First-principles data

Zr5In3 in Fmmm, orthorhombic / PET-OMAD-S (machine-learned potential) (remark: doubtful: it relaxed to a cell whose proportions differ from the given one's by over 8%; without LO-TO splitting) / highest optical phonon frequency at Γ: 190 1/cm
IrRhCo2 in I-4m2, tetragonal / PBEsol (remark: without LO-TO splitting) / highest optical phonon frequency at Γ: 246 1/cm
Cr4N in Fdd2, orthorhombic / PBEsol (remark: without LO-TO splitting) / highest optical phonon frequency at Γ: 718 1/cm
IrNi3B2 in C2/m / SevenNet-l3i5 (machine-learned potential) (remark: doubtful: it relaxed to a cell whose proportions differ from the given one's by over 8%; without LO-TO splitting) / highest optical phonon frequency at Γ: 626 1/cm